1. ilmenite-type magnesium metastannate (space group R-3), Al_{Sn} defect, Al doping level: 25%: PBE+D3 computed largest eigenvalue gap in the neighborhood of the Fermi level 3.168 eV, computed HOMO-LUMO gap 0.000 eV; vs experimental value: MgSnO3 (phase not stated): optical gap = 3.38 eV (film, direct allowed, spray-deposited from 1:1 Mg:Sn solution, annealed at 500 C, Tauc plot)
2. CaSO4 (space group F-43m), (110) surface, 9.1 Å film: WC ionization energy 6.64 eV